First-principles data

1. D022 NbAl₃ in I4/mmm: LDA heat of formation -0.4 eV per atom
2. zinc-blende Si₀.₅Ge₀.₅: BLYP V/N 23 Å³/atom